Q: What does r²SCAN give for the beryllium telluride BeTe [F-43m] (in shear on (111) along [11-2], other stresses relaxed)?
A: The length of the most stretched Be–Te bond at 0% shear strain is 2.452 Å, the length of the most stretched Be–Te bond at 1.4% shear strain is 2.452 Å, the length of the most stretched Be–Te bond at 3.5% shear strain is 2.454 Å, the length of the most stretched Be–Te bond at 7% shear strain is 2.458 Å, the length of the most stretched Be–Te bond at 10.5% shear strain is 2.465 Å and the length of the most stretched Be–Te bond at 14% shear strain is 2.474 Å.